Formula  Theory  Remark  Activation barrier from the separately adsorbed reactants [eV]
RuCl4* + B* → RuCl3* + BCl* on Ru(0001)  r2SCAN+rVV10//rev-vdW-DF2  the same calculation in rev-vdW-DF2 missed its lab check; the saddle is only one stage's, and another may be higher; DFT didn't follow the whole path  0.70
Al(CH$_{3}$)$_{3}$* + MoOCl$_{3}$* → Al(CH$_{3}$)$_{3}$Cl* + MoOCl$_{2}$* on Mo(110)  optB88-vdW//rev-vdW-DF2  the same calculation in rev-vdW-DF2 missed its lab check; only an estimate, as no saddle converged  1.00
the reaction TaNI3* + H* → TaNI2* + HI* on N-terminated ε-TaN(10-11)  optB88-vdW//rev-vdW-DF2  the same calculation in rev-vdW-DF2 missed its lab check; the barrier may be too low, as DFT didn't follow the whole path; the saddle is mainly another motion than the bond's breaking  2.54
reaction TiBr4* + Si* → TiBr3* + SiBr* on Si-terminated C49-TiSi2(021) (axes a < c < b)  r2SCAN+rVV10//rev-vdW-DF2  the same calculation in rev-vdW-DF2 missed its lab check; the path may rise further; only an estimate, as no saddle converged  0.20